Calculated properties

K3CeSb2O6 (P-3m1, trigonal) by r2SCAN+U → volume magnetization μ0M 0.049 T
Rb3PuCl7 (Cm, monoclinic) by r2SCAN+rVV10 → volume magnetization μ0M 0.13 T
CoUS3 (Pnma, orthorhombic) by r2SCAN meta-GGA → volume magnetization μ0M 0.39 T, electron spin polarisation at εF 100 %
Cr2Ni5Rh5 (C2/m) by r2SCAN meta-GGA → volume magnetization μ0M 0.004 T, electron spin polarisation at εF -43 %
NaAg2ZnBr6 (C2/c, monoclinic) by r2SCAN+rVV10 → volume magnetization μ0M 0.042 T, electron spin polarisation at εF -77 %
MoNi6Cu (P4/mmm) by r2SCAN meta-GGA → volume magnetization μ0M 0.060 T, electron spin polarisation at εF -59 %
LiPbPuCl6 (P-31c, trigonal) by r2SCAN+U → volume magnetization μ0M 0.23 T
HfZrFeRh (F-43m, cubic) by r2SCAN meta-GGA → volume magnetization μ0M 0.18 T, electron spin polarisation at εF 68 %
ZnMn3F8 (C222, orthorhombic) by r2SCAN+U → volume magnetization μ0M 0.33 T
BaCrSe2F (P21/m, monoclinic) by r2SCAN meta-GGA → volume magnetization μ0M 0.30 T
FeSbTe (P2/m, monoclinic) by r2SCAN meta-GGA → volume magnetization μ0M 0.033 T, electron spin polarisation at εF 34 %
Cs2CrPu2Se6 (C2/m, monoclinic) by r2SCAN+rVV10 → volume magnetization μ0M 0.39 T, electron spin polarisation at εF 100 %
BiCr2GeO8 (Cmmm, orthorhombic) by r2SCAN+U → volume magnetization μ0M 0.46 T, electron spin polarisation at εF 100 %
TaV5Mn6 (Cmmm, orthorhombic) by r2SCAN meta-GGA → volume magnetization μ0M 0.14 T, electron spin polarisation at εF 17 %
KSrCu2Cl6 (P-1, triclinic) by r2SCAN+U+rVV10 → volume magnetization μ0M 0.040 T, electron spin polarisation at εF -100 %
Pa2ClF8 (C2/m, monoclinic) by r2SCAN meta-GGA → volume magnetization μ0M 0.052 T, electron spin polarisation at εF 100 %